A neutral vacancy on the Ti sublattice in Li<sub>2</sub>N<sub>2</sub>Ti [P-3m1, No. 164] (45-atom simulation cell) was studied in optB88-vdW (remark: doubtful: the moment doesn't fit the electron count, so bands are partly filled on this k-mesh), where its total spin moment per cell equals 1.738 μ_B and its largest atomic spin magnetic moment equals 0.179 μ_B.
Within GGA-PBEsol, Co replacing Pt (site 3 of 4) in In<sub>2</sub>Pt<sub>9</sub>W [P4/mmm, No. 123] (site fraction 1/18) (remark: doubtful) is found to have a total spin moment per cell of 1.347 μ_B.
Within GGA-PBEsol, Fe replacing Zn (next to 3 Se and 1 Te) in Se<sub>2</sub>TeZn<sub>3</sub> [C222, No. 21] (site fraction 1/12) is found to have a total spin moment per cell of 4 μ_B and a largest atomic spin magnetic moment of 3.172 μ_B.
Rh substituting for Zn in chalcopyrite ZnSiP2 [I-42d] (1 in 8) was studied in GAM (remark: doubtful), where its total spin moment per cell equals 0.325 μ_B and its largest atomic spin magnetic moment equals 0.125 μ_B.
Within PBEsol+U, Se substituting for O in spinel GeCu2O4 [I41/amd] (1 in 16) (remark: doubtful: the moment doesn't fit the electron count, so bands are partly filled on this k-mesh) is found to have a total spin moment per cell of 1.026 μ_B and a largest atomic spin magnetic moment of 0.673 μ_B.
Sb replacing vanadium in O<sub>5</sub>VY<sub>2</sub> [C2/c, No. 15] (site fraction 1/4) was studied in mTASK, where its total spin moment per cell equals 2 μ_B and its largest atomic spin magnetic moment equals 1.063 μ_B.
Ge substituting for Nb in KNbO3 [Amm2] (1 in 8) was studied in LC-ωPBE (remark: doubtful), where its total spin moment per cell equals 1 μ_B.
Within r2SCAN+SOC, Rh replacing Mg in zincblende MgSe [F-43m, No. 216] (12.5% Rh substitution) is found to have a total spin moment per cell of 2.988 μ_B, a largest atomic spin magnetic moment of 1.891 μ_B and a maximum absolute local orbital moment of 0.197 μ_B.
Within GGA-PBEsol, a neutral Bi antisite on the Br site in a sheet of BiBrSe (36-atom simulation cell) is found to have a total spin moment per cell of 2 μ_B.
A neutral Sr vacancy (site 1 of 2) in Sr5Cu2O8 [I4/mmm] (45-atom cell) was studied in GGA-PBEsol (remark: doubtful: the moment doesn't fit the electron count, so bands are partly filled on this k-mesh), where its total spin moment per cell equals 1.724 μ_B and its largest atomic spin magnetic moment equals 0.080 μ_B.
A neutral vacancy on the Hg sublattice (site 1 of 3) in Hg<sub>3</sub>S<sub>8</sub>Zn<sub>5</sub> [Pm, No. 6] (32-atom simulation cell) was studied in r2SCAN+D3(BJ) (remark: doubtful: the moment doesn't fit the electron count, so bands are partly filled on this k-mesh), where its total spin moment per cell equals 1.021 μ_B and its largest atomic spin magnetic moment equals 0.278 μ_B.
Within GGA-PBEsol, a neutral Mg-on-Se antisite (site 2 of 2) in MgZn5Se2Te4 [P3m1] (36-atom cell) (remark: doubtful) is found to have a total spin moment per cell of 0.445 μ_B and a largest atomic spin magnetic moment of 0.036 μ_B.
Within r2SCAN+D3(BJ)-ATM, Ga replacing Zn (4-fold site) in tetragonal O<sub>4</sub>TiZn<sub>2</sub> (site fraction 1/8) is found to have a total spin moment per cell of 1 μ_B and a largest atomic spin magnetic moment of 0.341 μ_B.
Pb replacing In in Ga<sub>2</sub>InN<sub>3</sub> [Pmn2<sub>1</sub>, No. 31] (site fraction 1/4) was studied in DFT-LDA (remark: doubtful), where its total spin moment per cell equals 0.000 μ_B and its largest atomic spin magnetic moment equals 0.000 μ_B.
hexagonal Gd<sub>2</sub>O<sub>3</sub> [P-3m1, No. 164] was studied in HSE12s, where its total spin moment per cell equals 84 μ_B and its largest atomic spin magnetic moment equals 6.940 μ_B.
Within r2SCAN+D3(BJ), Cl replacing S (site 4 of 5) in MoS<sub>5</sub>Te<sub>3</sub>W<sub>3</sub> [Pm, No. 6] (site fraction 1/10) (remark: doubtful) is found to have a total spin moment per cell of 0.394 μ_B and a largest atomic spin magnetic moment of 0.124 μ_B.